We ran DFT (PBEsol) on Cd$_3$SeTe$_2$ (space group P3m1) (remark: doubtful: the gap is so narrow that the bands may be inverted) and found that its hole eff. mass (directional harmonic avg.) is 0.122 m0.

When ZnSnO$_2$ (space group Imma) is calculated with DFT (r2SCAN), the hole eff. mass (directional harmonic avg.) is 0.891 m0.

We ran PBE+rVV10L on MoSSe (space group P-6m2) ([11-20]–[1-100] shear strain: +6.75%) (remark: doubtful) and found that its hole eff. mass (directional harmonic avg.) is 0.897 m0.

When Ba2SrZr3O9 (space group Cmmm) is calculated with TPSS (remark: doubtful), the hole eff. mass (directional harmonic avg.) is 1.228 m0.

When Ca2AlAsO6 (space group Fm-3m) (at 6 GPa) is calculated with DFT (r2SCAN) (remark: doubtful), the hole eff. mass (directional harmonic avg.) is 0.930 m0.

We ran PBE+D3(BJ) on ordered In$_{0.5}$Ga$_{0.5}$S (space group P-6m2) and found that its hole eff. mass (directional harmonic avg.) is 0.350 m0, its Hill-averaged shear modulus G$_H$ is 18.49 GPa, its polycrystalline Young's modulus (Hill) is 46.67 GPa, its stiffness matrix element C11 is 89.09 GPa and its stiffness matrix element C12 is 27.22 GPa.

We ran DFT (PBEsol) on Sc$_2$In$_2$GaN$_5$ (space group Imm2) and found that its hole eff. mass (directional harmonic avg.) is 0.480 m0.

When Y3AlO6 (space group Cm) is calculated with r²SCAN+D3(BJ)-ATM (remark: doubtful), the hole eff. mass (directional harmonic avg.) is 1.403 m0.